Simulation summary

According to PET-MAD-S 1.6 (machine-learned potential), orthorhombic Ba₂Mg₂CuAg [Imma, #74] has a compression modulus of 22 GPa.

At the r²SCAN+D3(BJ)-ATM level, trigonal K₃YNb₂O₈ [P3̄m1, #164] (remark: without LO-TO splitting) shows a maximum zone-center phonon frequency (no LO-TO splitting) of 902 cm^-1.

According to B3PW91, CsK2InCl6 [R3] (-1% biaxial strain in the (0001) plane) has a calculated lowest direct band-gap energy E_dir of 5.584 eV.

According to HSE, orthorhombic Cd₃HgTe₄ [Pmm2, #25] (remark: without LO-TO splitting) has a maximum zone-center phonon frequency (no LO-TO splitting) of 150 cm^-1.

According to HSE06+D3(BJ), SbS2 [C2/m] has a calculated lowest direct band-gap energy E_dir of 1.822 eV.

At the PET-OMat-S (machine-learned potential) level, γ''-NbNi₃ [I4/mmm, #139] (-0.5% uniaxial strain along [110]) shows a min. optical phonon freq. at Γ (imag. as negative) of 171.1 cm^-1.

According to r²SCAN, YCu2As2 [P-3m1] has a volume per atom of 18.6 Å3/atom.

At the r²SCAN level, MgIn2Se4 [Fd-3m] (remark: without LO-TO splitting) shows a maximum zone-center phonon frequency (no LO-TO splitting) of 258 cm^-1.